Computed values

According to LDA, WSSe (P-3m1) has a stiffness matrix element C33 of 76.78 GPa, a stiffness matrix element C44 of 27.84 GPa and a Hill-averaged Poisson ratio of 0.196.

According to LDA, AgBiF₄ (silver bismuth fluoride) (#166) has a stiffness matrix element C33 of 91.30 GPa, a stiffness matrix element C44 of 17.38 GPa, a Hill-averaged Poisson ratio of 0.366, a longitudinal sound speed in the polycrystalline material of 3.958 km/s, a transverse sound velocity v_t of the polycrystalline aggregate of 1.822 km/s and an elastic Debye temperature θ_D of 250.5 K.

According to PBEsol, In2GaAlO6 (P-6m2) has a stiffness matrix element C33 of 298.1 GPa, a stiffness matrix element C44 of 101.9 GPa, a Hill-averaged Poisson ratio of 0.311, a longitudinal sound speed in the polycrystalline material of 6.965 km/s, a transverse sound velocity v_t of the polycrystalline aggregate of 3.647 km/s and an elastic Debye temperature θ_D of 541.9 K.

At the PBEsol level, Th₂InH₄ (thorium indium hydride) (#140) (at the lattice parameters of Th₂AlH₄) shows a stiffness matrix element C33 of 236.6 GPa, a stiffness matrix element C44 of 72.53 GPa, a Hill-averaged Poisson ratio of 0.255, a longitudinal sound speed in the polycrystalline material of 4.558 km/s, a transverse sound velocity v_t of the polycrystalline aggregate of 2.614 km/s and an elastic Debye temperature θ_D of 366.3 K.

At the PBE level, BaPbNb2O6 (P4/mmm) shows a stiffness matrix element C33 of 299.3 GPa and a stiffness matrix element C44 of 49.43 GPa.

According to RPBE, TiC (titanium carbide) (#194) has a stiffness matrix element C33 of 487.6 GPa and a stiffness matrix element C44 of 141.5 GPa.

According to optB88-vdW, CdI2-type HfSe₂ has a stiffness matrix element C33 of 37.76 GPa and a stiffness matrix element C44 of 9.77 GPa.

According to PBE+D3(BJ), HfTiSe₄ (hafnium titanium selenide) (#164) has a stiffness matrix element C33 of 53.17 GPa, a stiffness matrix element C44 of 17.75 GPa and a Hill-averaged Poisson ratio of 0.204.